Simulation summary

orthorhombic MgGeN2 (space group Pna21), +1% biaxial strain in the (001) plane / DFT (PBEsol) / me* 0.24 m_0
RbH8GaN4 (space group P4/n) / DFT (PBEsol) / me* 0.40 m_0
In3GaTe4, sheet, +4.5% biaxial strain in its plane / DFT (PBE) / me* 0.14 m_0
ordered Cd0.25Zn0.75S (space group P3m1), +2.4% axial strain in the [1-100] direction / DFT (PBE) / me* 0.16 m_0
indium chloride In5Cl9 (space group R-3c) / DFT (PBEsol) / me* 0.54 m_0
spinel Sn3N4 / DFT (PBEsol) / me* 0.09 m_0
lithium tantalum niobium oxide Li2TaNbO6 (space group R-3) / DFT (PBEsol) / me* 0.61 m_0
β-InSe (space group P6_3/mmc) / PBE+D3 (remark: doubtful: the gap is so narrow that the bands may be inverted) / me* 0.06 m_0 [experimental value: InSe (phase not stated): electron mass = 0.143 m_e]
GeC7 (space group P-43m) / LAK / me* 0.42 m_0
Ag3AsS3 (space group R3c), +1.5% axial strain in the [0001] direction / DFT (PBEsol) / me* 0.45 m_0
TaSbO5 (space group I4mm) / DFT (PBE) / me* 0.87 m_0
cadmium zinc tungsten oxide CdZnW2O8 (space group P2) / DFT (PBEsol) (remark: doubtful) / me* 1.92 m_0